trigonal Se (ε_biax = -2.25% in the (10-10) plane) was studied in r²SCAN+D3(BJ), where its lowest optical phonon at the zone centre (negative if imaginary) equals 108.2 cm⁻¹.
AgLa2Si [#47] was studied in MACE-MPA-0 (machine-learned potential) (remark: doubtful: it relaxed to a cell whose proportions differ from the given one's by over 8%), where its lowest optical phonon at the zone centre (negative if imaginary) equals 51.05 cm⁻¹.